Computed values

## substitutional C atom in the topmost atomic layer of the stepped Rh(211) surface, relaxed C position: off-site
r²SCAN+rVV10 on rescaled rev-vdW-DF2 geometries results
remark: the same calculation in rev-vdW-DF2 missed its lab check on pure metals; the slab may have a lower magnetic state
reaction energy for C substitution on the Rh site, consuming CH4(g) and producing 2 H2(g) and Rh(s): 1.48 eV
seg. energy (ref. like site at depth 4.5 Å, negative favors this site): -2.20 eV